First-principles data

formula, case, method, remark, Pt 4f core-level shift relative to the same atom in the defect-free structure [eV]
m-HfO2(010) sandwiched by Pt(111) electrodes, Pt atom (bonded to 1 N at 2.04 Å and 7 Pt at 2.66 to 2.96 Å; bonded to the added N; in the electrode's outer plane) at interstitial N (1.2 Å outside the electrode's outer plane) in a stack, LAK ΔSCF on r2SCAN geometries, atoms' shifts narrowly missed their lab check; one small model of the interface, 0.56